First-principles data

PbGe2I6 (R-3m) / HSE06+D3 / atomic volume: 35.8 Å^3/atom
VAl (Cmmm) / r2SCAN, for the best-conducting or the mean polarisation (remark: above a zero of ε1 at 0.99 eV that is too damped to count) / lowest plasmon energy for the most conductive or the average polarisation: 18.10 eV
Sc6SbO12 (R-3) / r2SCAN, with independent particles / 193 nm k value of the film: 0.80 / n (film, λ = 193 nm): 2.82
zirconium triselenide (P21/m) / rev-vdW-DF2 / magnetic moment: 0.00 μB/atom
MgAl2SiN4 (I-42m) / r2SCAN's bands fitted to HSE06's (with spin-orbit coupling) / HSE06+SOC band gap of the bands used: 4.49 eV
InGaN2 (I-42d) / AMSET without the carriers' screening of phonons (r2SCAN's bands fitted to HSE06's, with spin-orbit coupling) / μp at 900 K from AMSET: 8 cm² V⁻¹ s⁻¹ / p-type PF_max (AMSET, 900 K): 28.1 μW/(cm K²) / AMSET thermopower at 900 K for 10¹⁹ cm⁻³ hole doping: 551 uV/K / p-type zT_max at 900 K for an assumed κ_lat: 1.22 / hole mobility μh at 900 K along the second-highest-mobility axis (AMSET): 7 cm² V⁻¹ s⁻¹ / polar optical phonon scattering rate of holes in the pure crystal at 900 K: 210.7 per ps
Mn2FeGe (F-43m) / r2SCAN / maximum atomic magnetic moment μ_max: 3.26 μ_B / net magnetization: 0.00 T / Fermi-level spin polarization magnitude: 0.00 % / energy gain of the FM state over the most stable alternative spin configuration: -149 meV per magnetic atom
ordered MgTe0.8S0.2 (I-4m2), (101) face / r2SCAN+rVV10 / surface energy per unit area: 0.56 J m⁻²
Zr2NiAs (P21/m), (10-1) face, without spin polarization / r2SCAN+rVV10 / work function: 3.16 eV
chalcopyrite silver indium ditelluride, (110) face / r2SCAN / ionization energy: 5.37 eV
titanium(III) phosphide (P63/mmc) / r2SCAN / lowest principal value of ρe-ph at 300 K from r2SCAN with any correction for spin-orbit interaction: 24.80 micro-ohm cm
α-tungsten silicide / r2SCAN / formation energy from the elements: -0.31 eV atom⁻¹ [lab value: formation enthalpy -91.8 kJ/mol]
silver metasilicate (P212121), gap: G0W0 / r2SCAN with the gap of G0W0@r2SCAN, with independent particles / highest principal refractive index n_max (λ → ∞): 1.99 / WDD single-effective-oscillator energy Eo: 7.6 eV
Sc3SbO (Pm-3m) / r2SCAN+rVV10 / atomic volume: 17.2 Å^3/atom
Cu2BeGeTe4 (I-4) / r2SCAN / atomic volume: 25.6 Å^3/atom
Cd2OS (I-42d) / r2SCAN / max. principal κL (300 K, BTE, r2SCAN): 5.40 W/m-K